{"compound": "Mg₂BeHg₃Te₆", "space_group": "P3m1, trigonal", "method": "LDA", "remark": "doubtful: it includes the strain energy of another functional's geometry", "energy of formation [eV/atom]": -0.35}
{"compound": "TlPS₃", "space_group": "Immm, orthorhombic", "method": "LDA", "energy of formation [eV/atom]": -0.38}
{"compound": "K₂PdH₆", "space_group": "Fm3̄m, cubic", "method": "RPA@r²SCAN", "energy of formation [eV/atom]": -0.22}
{"compound": "PNS", "space_group": "P3₂, trigonal", "method": "r²SCAN+D4", "energy of formation [eV/atom]": -0.19}
{"compound": "SrCaSn₂Te₃S", "space_group": "Pm, monoclinic", "method": "r2SCAN", "energy of formation [eV/atom]": -1.13}
{"compound": "SrPdZn₂In", "space_group": "Imm2, orthorhombic", "method": "AM05", "energy of formation [eV/atom]": -0.34}
{"compound": "cubic perovskite BaNbO₃", "method": "PBEsol", "energy of formation [eV/atom]": -3.01}
{"compound": "LaLuIr₄B₄N₂", "space_group": "Cmmm, orthorhombic", "method": "PBEsol", "energy of formation [eV/atom]": -0.93}